Simulation summary

| crystal | space group | theory | result |
|---|---|---|---|
| Pb₄SeS₃ | #166 | r2SCAN+rVV10 | DOS effective mass md* of the conduction band 0.43 mₑ; effective density of states in the conduction band at 300 K 7e+18 per cm³; energy difference between the first and second conduction bands 1.31 eV; hole effective mass 0.16 mₑ; DOS effective mass m*_DOS (holes) 0.31 mₑ; effective DOS Nv (T = 300 K) 4.4e+18 per cm³ |
| Rb₂TlBiO₄ | #82 | r2SCAN | DOS effective mass md* of the conduction band 2.5 mₑ; effective density of states in the conduction band at 300 K 9.8e+19 per cm³; energy difference between the first and second conduction bands 1.72 eV; hole effective mass 1.2 mₑ; DOS effective mass m*_DOS (holes) 1.2 mₑ; effective DOS Nv (T = 300 K) 3.2e+19 per cm³ |
| K₄Br₂ClF | #74 | r2SCAN+rVV10 | DOS effective mass md* of the conduction band 0.45 mₑ; effective density of states in the conduction band at 300 K 7.5e+18 per cm³; energy difference between the first and second conduction bands 1.23 eV; hole effective mass 3.2 mₑ; DOS effective mass m*_DOS (holes) 6.0 mₑ; effective DOS Nv (T = 300 K) 3.7e+20 per cm³ |
| RbEuBeF6 | P21/m | r2SCAN | DOS effective mass md* of the conduction band 36 mₑ; effective density of states in the conduction band at 300 K 5.4e+21 per cm³; CB1–CB2 separation within the CBM spin channel 3.73 eV; spacing between the uppermost valence band and the next one of like spin 0.01 eV |
| Fe₃CrSb₂(PO₄)₆ | #146 | r2SCAN+U | DOS effective mass md* of the conduction band 21 mₑ; effective density of states in the conduction band at 300 K 2.4e+21 per cm³; CB1–CB2 separation within the CBM spin channel 0.03 eV; energy of the opposite-spin conduction band minimum above the CBM 0.03 eV; hole effective mass 20 mₑ; DOS effective mass m*_DOS (holes) 13 mₑ |
| Na3EuTi2Nb2O12 | P1 | r2SCAN | DOS effective mass md* of the conduction band 7.0 mₑ; effective density of states in the conduction band at 300 K 4.7e+20 per cm³; CB1–CB2 separation within the CBM spin channel 2.10 eV; energy of the opposite-spin conduction band minimum above the CBM 2.16 eV; hole effective mass 10 mₑ; DOS effective mass m*_DOS (holes) 7.0 mₑ |
| PbFe3(PO4)(SO4)(OH)6 | R3m | r2SCAN+U | DOS effective mass md* of the conduction band 19 mₑ; effective density of states in the conduction band at 300 K 2.1e+21 per cm³; CB1–CB2 separation within the CBM spin channel 0.04 eV; hole effective mass 8.6 mₑ; DOS effective mass m*_DOS (holes) 6.9 mₑ; effective DOS Nv (T = 300 K) 4.5e+20 per cm³ |
| RbPrSe₂ | #166 | r2SCAN+rVV10 | DOS effective mass md* of the conduction band 1.3 mₑ; effective density of states in the conduction band at 300 K 3.8e+19 per cm³; energy difference between the first and second conduction bands 2.24 eV; hole effective mass 0.76 mₑ; DOS effective mass m*_DOS (holes) 1.5 mₑ; effective DOS Nv (T = 300 K) 4.5e+19 per cm³ |
| (H₃O)₂H₂P₂O₆ | #56 | r2SCAN+rVV10 | DOS effective mass md* of the conduction band 1.3 mₑ; effective density of states in the conduction band at 300 K 3.7e+19 per cm³; energy difference between the first and second conduction bands 0.13 eV; hole effective mass 3.4 mₑ; DOS effective mass m*_DOS (holes) 7.4 mₑ; effective DOS Nv (T = 300 K) 5e+20 per cm³ |
| RbAgIrF6 | C2 | r2SCAN | DOS effective mass md* of the conduction band 22 mₑ; effective density of states in the conduction band at 300 K 2.5e+21 per cm³; CB1–CB2 separation within the CBM spin channel 2.61 eV; energy of the opposite-spin conduction band minimum above the CBM 2.57 eV; hole effective mass 32 mₑ; DOS effective mass m*_DOS (holes) 19 mₑ |
| Cs2NaCrO4 | P21 | r2SCAN+U | DOS effective mass md* of the conduction band 9.4 mₑ; effective density of states in the conduction band at 300 K 7.2e+20 per cm³; CB1–CB2 separation within the CBM spin channel 0.00 eV; energy of the opposite-spin conduction band minimum above the CBM 0.82 eV; hole effective mass 16 mₑ; DOS effective mass m*_DOS (holes) 7.7 mₑ |
| NaBBr₃ | #14 | r2SCAN+rVV10 | DOS effective mass md* of the conduction band 1.1 mₑ; effective density of states in the conduction band at 300 K 3e+19 per cm³; energy difference between the first and second conduction bands 0.20 eV; hole effective mass 3.5 mₑ; DOS effective mass m*_DOS (holes) 6.5 mₑ; effective DOS Nv (T = 300 K) 4.2e+20 per cm³ |
| rubidium ditungstate (Rb₂W₂O₇) | #14 | r2SCAN | DOS effective mass md* of the conduction band 3.6 mₑ; effective density of states in the conduction band at 300 K 1.7e+20 per cm³; energy difference between the first and second conduction bands 0.00 eV; hole effective mass 2.7 mₑ; DOS effective mass m*_DOS (holes) 7.7 mₑ; effective DOS Nv (T = 300 K) 5.4e+20 per cm³ |
| Tl₂MgUSe₄ | #10 | r2SCAN+rVV10 | DOS effective mass md* of the conduction band 2.6 mₑ; effective density of states in the conduction band at 300 K 1.1e+20 per cm³; CB1–CB2 separation within the CBM spin channel 0.18 eV; hole effective mass 2.1 mₑ; DOS effective mass m*_DOS (holes) 3.1 mₑ; effective DOS Nv (T = 300 K) 1.4e+20 per cm³ |
| Ca3YMn3O3(BO3)4 | Pm | r2SCAN+U | DOS effective mass md* of the conduction band 3.2 mₑ; effective density of states in the conduction band at 300 K 1.4e+20 per cm³; CB1–CB2 separation within the CBM spin channel 0.08 eV; energy of the opposite-spin conduction band minimum above the CBM 1.33 eV; hole effective mass 4.8 mₑ; DOS effective mass m*_DOS (holes) 3.7 mₑ |
| MnSn₂SbO₈ | #65 | r2SCAN+U | DOS effective mass md* of the conduction band 2.0 mₑ; effective density of states in the conduction band at 300 K 7.1e+19 per cm³; CB1–CB2 separation within the CBM spin channel 2.05 eV; hole effective mass 4.0 mₑ; DOS effective mass m*_DOS (holes) 4.1 mₑ; effective DOS Nv (T = 300 K) 2.1e+20 per cm³ |